First-principles data

Calculations on the (110) surface plane of MnRhCoGa (space group F$\bar{4}$3m, no. 216) (4.1 Å thick) with hybrid DFT (HSE06) (remark: doubtful) yield a work function of 4.6 eV. With DFT-LDA, we obtain for the (110) surface plane of V$_{4}$Cr$_{5}$ (space group I4/mmm, no. 139) (18.3 Å thick) a work function of 5.1 eV. With r2SCAN+rVV10, we obtain for the (001) surface of FeCo4Ni7 (space group P-1) (6.0 Å film) a work function of 5.1 eV. With DFT (r2SCAN), we obtain for the (11-20) surface of HfTi3As2P2 (space group P3m1) (5.3 Å film) a work function of 4.3 eV. With DFT (r2SCAN), we obtain for the (100) surface plane of CaIrCoSi$_{2}$ (space group I$\bar{4}$m2, no. 119) (5.9 Å thick) a work function of 4.3 eV. Calculations on a (110)-oriented film of MgScRhPd (ca. 11 Å thick) with hybrid DFT (HSE06) yield a work function of 4.0 eV. With DFT (PBEsol), we obtain for the (11$\bar{2}$0) surface plane of BaCa$_{2}$Zn$_{2}$Ga$_{2}$ (space group R$\bar{3}$m, no. 166) (6.8 Å thick) a work function of 3.0 eV. With vdW-DF, we obtain for the (110) surface plane of HgTl (space group Pm$\bar{3}$m, no. 221) (8.0 Å thick) a work function of 3.2 eV. With DFT (r2SCAN), we obtain for the (11$\bar{2}$0) surface plane of Pt$_{2}$AgB (space group R3m, no. 160) (4.5 Å thick) a work function of 4.9 eV. Calculations on the (110) surface plane of LaIr$_{2}$Al$_{3}$ (space group Cmcm, no. 63) (18.5 Å thick) with DFT (r2SCAN) yield a work function of 3.3 eV. With GAM, we obtain for the (0001) surface of Pt2AuAg3 (space group P-3m1) (14.1 Å film) a work function of 4.6 eV. Calculations on the (001) surface plane of WCr (space group Imma, no. 74) (8.5 Å thick) with DFT (r2SCAN) yield a work function of 4.8 eV. Calculations on the (001) surface plane of IrAl$_{3}$ (space group Cmcm, no. 63) (4.2 Å thick) with DFT (PBEsol) yield a work function of 4.4 eV. Calculations on the (11$\bar{2}$0) surface plane of YIr$_{2}$O$_{6}$ (space group P$\bar{3}$1m, no. 162) (7.8 Å thick) with DFT (r2SCAN) (remark: not the ground state) yield a work function of 5.4 eV. Calculations on a (110) film of Co2Pt (about 7 Å thick ({100} on the underlying cubic axes), with Fe for the outermost Co) with PBEsol+SOC yield a work function of 5.0 eV. Calculations on the (11$\bar{2}$0) surface plane of GaB$_{2}$P$_{2}$Sb (space group P3m1, no. 156) (5.4 Å thick) with HSEsol yield a work function of 5.2 eV.